At the GGA-PBEsol level, the tetragonal Zr2RuPd(110) surface in #123 (4.6-Å-thick slab) shows a surface formation energy of 1.62 J/m^2.
According to r²SCAN, the hexagonal Ca3Sn(0001) surface in #194 (11.1-Å-thick slab) has a surface formation energy of 0.72 J/m^2.